Q: What does PBE0-D3(BJ) give for gaseous ScCp2(OSiMe3)?
A: The dipole moment is 1.05 D, the energy of the highest-lying occupied molecular orbital is -6.25 eV, the theoretical HOMO-LUMO energy gap is 4.86 eV, the zero-point vibrational energy (ZPVE) is 744.0 kJ mol⁻¹, the standard-state entropy at 298 K is 594 J/(mol K) and the strongest infrared absorption peak, harmonic wavenumber is 1005 cm-1.

Q: What does ωB97M-V//ωB97X-D3(BJ) give for the dissociative attachment process e + CHFBrI → Br + CHFI⁻ in the gas phase (remark: not checked against measurements)?
A: The thermodynamic threshold (T = 0 K) is 1.12 eV.

Task: estimate the LAK on r²SCAN geometries result for a Zn atom (bonded to 4 O; to 5 O without the defect; 2.26 Å from the defect) at an O vacancy holding one H (charge +1; as H on metal; the missing O was bonded to 3 In and 1 Zn; nearest metals In at 2.1 Å, In at 2.3 Å, Zn at 2.3 Å, In at 2.4 Å and Zn at 3.2 Å) in amorphous In-Ga-Zn-O (In:Ga:Zn = 4:2:3) (remark: such values missed their lab check; a learned potential made the glass).
Answer: QCC C_Q for Zn-67 -24.2 MHz

Q: What does optB88-vdW//r²SCAN+rVV10 give for the reaction N-[C2H6ClSi]* + Ru(EtCp)2 → N-Ru(EtCp)* + [C2H6ClSi]EtCp (Ru(EtCp)2 = bis(ethylcyclopentadienyl)ruthenium) at a full inhibitor layer of dichlorodimethylsilane (bound by SiMe2Cl2 + H* → SiC2H6Cl* + HCl; 2.6 per nm²), less one molecule per cell, on amorphous Si3N4 surface with 4.3 NH2 nm⁻² and 4.3 NH nm⁻² (1.16 nm² cell) (remark: not checked against measurements; from a constrained structure, not a true saddle; its edge-sharing tetrahedra may be unusually reactive; one patch of a glass that a learned potential made; the slab has a lower form)?
A: The transition-state energy relative to the separated reactants is 4.80 eV and the activation barrier from the adsorbed state is 5.95 eV.

Q: What does LC-ωPBE-D3(BJ)/SMD//B3LYP-D4 give for hydrolysis of the Si–Ge bond in the SiGe cluster model SiH(GeH3)(OH)-GeH3 by H2O in aqueous solution (3 further explicit waters, in pure water, direct path with no adduct) (remark: this method missed its lab check; in ωB97M-V/SMD it lies below a neighboring minimum, so is no barrier from that side)?
A: The Gibbs free energy of the second transition state (H transfer) relative to the separated reactants at 25 °C is 71.9 kJ mol⁻¹.

Q: What does ωB97M-V//ωB97X-D3(BJ) give for the gas-phase dissociation In(MeCp)Me → InMe + MeCp (remark: not checked against measurements)?
A: The bond dissociation energy (BDE) at 0 K is 1.08 eV.

Q: What does r²SCAN ΔSCF give for an In atom (with a share of the trapped electrons; neighbours O at 2.13, 2.13, 2.22, 2.52 and 2.63 Å; nearest metal In at 3.15 Å; 1.77 Å from the defect) at an O vacancy (charge 0; the missing O was bonded to 3 In; nearest metals In at 1.8 Å, In at 1.8 Å, In at 2.1 Å, Ga at 3.6 Å and Zn at 3.7 Å) in amorphous In-Ga-Zn oxide (In:Ga:Zn = 3:1:2) (remark: not checked against measurements; a learned potential made the glass)?
A: The In 3d core-level binding energy shift relative to the In average in the defect-free film is -0.39 eV.

Task: estimate the r2SCAN result for an O atom (bonded to 2 Ga and 1 Zn; 3.62 Å from the defect) at an O vacancy (charge +2; the missing O was bonded to 2 Ga and 2 Zn; nearest metals Zn at 2.1 Å, Ga at 2.3 Å, Ga at 2.4 Å, Zn at 2.4 Å and Ga at 2.9 Å) in InGaZnO4 (amorphous, low density, 5.53 g/cm³) (remark: not checked against measurements; a learned potential made the glass; without the cell's charged background, about 0.2 eV higher per unit of positive charge; with the core hole its sign may differ).
Answer: O 1s binding energy shift in the initial-state approximation, relative to the O mean in the pristine film 0.69 eV and O 1s BE shift (initial state only, same atom, defective minus pristine) 0.17 eV